First-principles data

NH3* + I* → NH2* + HI* on CoSi2(110) (Co/Si termination) | optB88-vdW//rev-vdW-DF2 (remark: the same calculation in rev-vdW-DF2 missed its lab check) | activation barrier from reactants adsorbed at infinite separation 1.38 eV